First-principles data

MgSbS2Br in C2/m was studied in HSE06 hybrid DFT, where its computed bandgap energy equals 2.67 eV. Within r2SCAN+rVV10, Br2CY2 in R-3m is found to have a total magnetic moment per atom of 0.00 μ_B/atom.